Computed values

Within r2SCAN, Zr3MoRu2 [P4/mmm] is found to have a V/N of 18 Å3/atom.

Mg2AuGaSe4 [I-42m] (6 GPa) was studied in MS1, where its V/N equals 23 Å3/atom.